First-principles data

* low-density a-InGaZnO₄ model with ρ = 5.53 g·cm⁻³, O atom (neighbours In at 2.03 Å (which has 4 O), In at 2.07 Å (5 O), In at 2.18 Å (6 O); 3.32 Å from the defect) at an O vacancy (charge +1; the missing O was bonded to 2 In and 2 Zn; nearest metals In at 1.9 Å, In at 2.2 Å, Zn at 2.4 Å, Zn at 3.1 Å and Zn at 3.6 Å): LAK on r2SCAN geometries (remark: not checked against measurements; a learned potential made the glass; this form is never the stable one in HSE06) ¹⁷O isotropic hyperfine coupling constant -18.9 MHz, principal ¹⁷O hyperfine coupling constant of smallest magnitude -10.2 MHz, intermediate-magnitude ¹⁷O A-tensor principal component -10.5 MHz, ¹⁷O HFC tensor principal value of greatest magnitude -36.1 MHz